Simulation summary

We ran GGA-PBEsol on Pd$_4$Ni$_2$Ge$_3$ (space group Amm2, #38) and found that its near-Fermi-level density of states (DOS, window half-width ≈ 0.4 eV) is 0.406 states/eV per atom and its mixing energy relative to Pd$_2$Ge and Ni$_2$Ge in the P$\bar{6}$2m structure is 76.88 meV per atom. We ran r²SCAN on a mercury-for-aluminum substitution (site 4 of 4) in Al$_7$Cu$_2$Ag$_5$ (space group P$\bar{6}$m2, #187) (3.57% Hg) and found that its cell parameter a is 2.893 Å, its c is 30.24 Å, its average bond length at the dopant site (12 nearest neighbors) is 2.804 Å and its volume change per atom is 0.618 %.